Simulation summary

At the r2SCAN level, monoclinic Cd4ZnSe2Te3 (space group Cm) (lattice parameters set to ZnHg4Se2Te3 values) shows a conduction-band effective mass of 0.09 m_0. According to r2SCAN, trigonal Al4In2As3P3 (space group P3m1) ((0001) in-plane biaxial strain of +0.75%) has a conduction-band effective mass of 0.36 m_0. According to PBEsol, YVO4 (space group I41/amd) (+2% biaxial strain in the (100) plane, other dimensions held) has a conduction-band effective mass of 1.13 m_0. At the PBEsol level, orthorhombic Sr2GeO4 (space group Fddd) (+0.8% [100] uniaxial strain) shows a conduction-band effective mass of 0.39 m_0. At the LDA level, trigonal ScHgCsF6 (space group P312) (lattice parameters set to CsHgGaF6 values) shows a conduction-band effective mass of 0.84 m_0. At the r²SCAN+D3(BJ) level, rhombohedral Bi2Sb2STe5 (space group R3m) (uniaxially strained by +2% along [11-20], zero transverse strain) shows a conduction-band effective mass of 0.22 m_0. At the TASK level, trigonal SiSe2 (space group P-3m1) ((0001) in-plane biaxial strain of +2.25%) shows a conduction-band effective mass of 0.36 m_0. At the PBEsol level, tetragonal AlHg2LiSe4 (space group I-42m) shows a conduction-band effective mass of 0.10 m_0. At the HSE06 level, tetragonal Y2ZnSiN4 (space group I-42m) shows a conduction-band effective mass of 0.28 m_0. According to LAK, TeO2 (space group Ima2) has a conduction-band effective mass of 0.58 m_0. At the PBEsol+D3(BJ) level, tetragonal CO2 (space group P4_2/mnm) shows a conduction-band effective mass of 1.32 m_0. According to HSE12, a sheet of NbSe2Cl2 (-1% uniaxial strain in its plane, at right angles to a shortest lattice vector) has a conduction-band effective mass of 1.22 m_0.